Calculated properties

At the r2SCAN+U level, triclinic BiMnO(AsO4) (space group P-1, triclinic) (T = 600 K) shows an upper cut-off frequency enclosing 50% of the integrated spectral thermal conductivity κ(ω) of 38 cm-1 and an upper cut-off frequency enclosing 90% of the integrated spectral thermal conductivity κ(ω) of 177 cm-1.
At the r2SCAN and r2SCAN+rVV10 level, triclinic Nb(AsF6)F4 (space group P-1, triclinic) shows a frequency of the highest polar LO mode of 799 cm-1.
According to HSE06, orthorhombic calcium bismuth tantalate (space group Cmc2_1, orthorhombic) has an electronic dielectric constant of 4.88, a refr. index of 2.21, a birefringence δ of 0.023, a reflectance R (hν < E_g) of 0.142 and a clamped-ion polarisability of 25.2 Å³ per formula unit.
At the r2SCAN level, triclinic SrPdVO5 (space group P-1, triclinic) shows an average on-site force constant of Sr of 104 N/m, an average on-site force constant of Pd of 356 N/m, an average on-site force constant of V of 768 N/m and an average on-site force constant of O of 223 N/m.
According to HSE06+SOC, hole transport in CuPt-ordered Ga0.5Al0.5As has a peak τ-scaled power factor σS²/τ at 300 K under the constraint abs(S) ≥ 100 μV K⁻¹ of 6.8 ×10¹⁰ W/(m K² s) and a peak τ-scaled power factor σS²/τ at 600 K under the constraint abs(S) ≥ 100 μV K⁻¹ of 29 ×10¹⁰ W/(m K² s).
At the r2SCAN level, tetragonal ordered Ta1.8Nb0.2O5 (space group I-4, tetragonal) shows an E_above_hull of 0.0 meV per atom, a cohesive energy of the solid of 7.33 eV/atom, a calculated density of 7.35 g/cm3 and a formation energy E_f calculated with spin–orbit coupling (SOC) of -3.068 eV/atom.
At the r2SCAN+SOC level, electrons in the conduction band of wurtzite magnesium telluride shows a Seebeck coefficient at 300 K and a carrier concentration of 1e+18 cm⁻³ of -286 μV K⁻¹, a Seebeck coefficient at 300 K and a carrier concentration of 1e+19 cm⁻³ of -115 μV K⁻¹, a Seebeck coefficient at 300 K and a carrier concentration of 1e+20 cm⁻³ of -81 μV K⁻¹ and a Seebeck coefficient at 300 K and a carrier concentration of 1e+21 cm⁻³ of -52 μV K⁻¹.
According to r2SCAN, scheelite-type thorium germanate (T = 300 K) has a cutoff frequency for 50% of the phonon heat transport in 100 nm grains of 77 cm-1 and a cutoff frequency for 90% of the phonon heat transport in 100 nm grains of 313 cm-1.